Simulation summary

rev-vdW-DF2 gives a vacancy of B beside a vacancy of N in free-standing monolayer h-BN (remark: such values missed their lab check) a (+/0) defect level above the top of the valence band of -1.21 eV, a (+1/0) charge transition level relative to the vacuum level of -7.18 eV, a (0/-) defect level above the top of the valence band of 2.18 eV and a (0/-1) charge transition level relative to the vacuum level of -3.79 eV.

HISS predicts that the carbon interstitial in baddeleyite-type HfO<sub>2</sub> (spin-polarized, total moment 1 μB at charge state -1 and 0 μB at charge state -2, not the lowest-energy structure but a metastable one at charge state -1) (remark: one charge is never the lowest (negative U); this method missed its lab check) has a (-/2-) defect level above the top of the valence band of 4.04 eV and a (-/2-) defect level below the bottom of the conduction band of 2.53 eV.

dielectric-dependent range-separated hybrid r2SCAN gives S on Ge's site in free-standing monolayer GeS (puckered) (remark: the same atoms are lower as another defect; an unsure charge correction; such values missed their lab check) a (0/2-) defect level above the top of the valence band of 2.16 eV, a (0/2-) defect level below the bottom of the conduction band of 1.30 eV and a (0/-2) charge transition level relative to the vacuum level of -3.98 eV.

HSE06 predicts that a substitutional ruthenium impurity at the aluminum site in wurtzite AlN (P6<sub>3</sub>mc, no. 186) (net spin moment: 0 μB for charge +1, 1 μB for charge 0) has a (+/0) defect level above the top of the valence band of 2.77 eV and a (+/0) defect level below the bottom of the conduction band of 2.82 eV.

HSE06 predicts that lithium ad-atom on a single freestanding sheet of 2H-phase MoSe<sub>2</sub> (remark: such values missed their lab check) has a (+/0) defect level above the top of the valence band of 1.42 eV, a (+/0) defect level below the bottom of the conduction band of 0.55 eV and a (+1/0) charge transition level relative to the vacuum level of -4.30 eV.

DD-r2SCAN predicts that a substitutional gallium impurity at the tin site neighboring an oxygen-site vacancy in rutile SnO<sub>2</sub> (P4<sub>2</sub>/mnm, no. 136) (minimum-energy configuration at every charge state) (remark: its two charges lie on unlike sites or axes; not checked against measurements) has a (2+/+) defect level above the top of the valence band of 0.72 eV, a d(E<sub>T</sub> − E<sub>V</sub>)/dp, +2/+1 level of -11 meV/GPa and a pressure dependence of the (+2/+1) level depth below E<sub>C</sub>, d(E<sub>C</sub> − E<sub>T</sub>)/dP of 64 meV/GPa.

DD-r2SCAN predicts that interstitial C in 4H-SiC (P63mc) (net spin 1 μB at charge -1 and 0 μB at charge -2) has a (-/2-) defect level above the top of the valence band of 2.92 eV and a (-/2-) defect level below the bottom of the conduction band of 0.58 eV.

HSE06 predicts that Au on Zr's site in monoclinic ZrO2 (P21/c) (in its lowest form at each charge) (remark: not checked against measurements) has a (2+/+) defect level above the top of the valence band of 0.35 eV, a d(E<sub>T</sub> − E<sub>V</sub>)/dp, +2/+1 level of -6 meV/GPa and a pressure dependence of the (+2/+1) level depth below E<sub>C</sub>, d(E<sub>C</sub> − E<sub>T</sub>)/dP of 3 meV/GPa.

DD-RSH-CAM gives interstitial As in cubic Sc2O3 (Ia-3) (remark: a lower state may be missing; an unsure finite-size correction; the host's gap may be too wide; this method missed its lab check) a (5+/3+) defect level above the top of the valence band of 2.49 eV and a (5+/3+) defect level below the bottom of the conduction band of 4.79 eV.

HISS predicts that a silicon-site vacancy in beta-Si<sub>3</sub>N<sub>4</sub> (P6<sub>3</sub>/m, no. 176) (net spin moment: 2 μB for charge 0, 1 μB for charge -1) (remark: this method missed its lab check) has a (0/-) defect level above the top of the valence band of 1.75 eV and a (0/-) defect level below the bottom of the conduction band of 4.87 eV.

DD-r2SCAN predicts that an aluminum-site vacancy neighboring the hydrogen interstitial in sapphire (Al<sub>2</sub>O<sub>3</sub>) (minimum-energy configuration at every charge state) (remark: not checked against measurements) has a (-/2-) defect level above the top of the valence band of 2.85 eV, a d(E<sub>T</sub> − E<sub>V</sub>)/dp, -1/-2 level of 4 meV/GPa and a pressure dependence of the (-1/-2) level depth below E<sub>C</sub>, d(E<sub>C</sub> − E<sub>T</sub>)/dP of 47 meV/GPa.

r2SCAN+rVV10 with HSE06 band edges predicts that Ni on Zn's site in ZnTe (F-43m) (remark: spin-orbit coupling matters here, and is left out; less sure for a partly filled d or f shell; a charge may not be stable; this method missed its lab check) has a (-/2-) defect level above the top of the valence band of 2.15 eV and a (-/2-) defect level below the bottom of the conduction band of 0.18 eV.

HSE06 gives a substitutional silicon impurity at the gallium site neighboring interstitial oxygen in β-Ga<sub>2</sub>O<sub>3</sub> (minimum-energy configuration at every charge state) (remark: not checked against measurements) a (+/-) defect level above the top of the valence band of 2.84 eV, a d(E<sub>T</sub> − E<sub>V</sub>)/dp, +1/-1 level of -2 meV/GPa and a pressure dependence of the (+1/-1) level depth below E<sub>C</sub>, d(E<sub>C</sub> − E<sub>T</sub>)/dP of 48 meV/GPa.

DD-RSH-CAM gives W on Al's site in InAl7N8 (Cm) (an ordered alloy, on the 4b site with 4 N neighbours at a mean 1.90 Å) (remark: spin-orbit coupling matters here, and is left out; less sure for a partly filled d or f shell) a (0/-) defect level above the top of the valence band of 4.90 eV and a (0/-) defect level below the bottom of the conduction band of 0.32 eV.

HSE06 predicts that Si_P in free-standing monolayer phosphorene (remark: depends on the cell's size; such values missed their lab check) has a (+/0) defect level above the top of the valence band of -0.24 eV, a (+/0) defect level below the bottom of the conduction band of 1.84 eV and a (+1/0) charge transition level relative to the vacuum level of -5.70 eV.

dielectric-dependent range-separated hybrid r2SCAN predicts that Sb on Sn's site beside a vacancy of S in free-standing monolayer 1T-SnS2 (remark: such values missed their lab check) has a (+/0) defect level above the top of the valence band of 2.37 eV, a (+/0) defect level below the bottom of the conduction band of 1.21 eV, a (+1/0) charge transition level relative to the vacuum level of -5.65 eV, a (0/-) defect level above the top of the valence band of 2.70 eV, a (0/-) defect level below the bottom of the conduction band of 0.89 eV and a (0/-1) charge transition level relative to the vacuum level of -5.33 eV.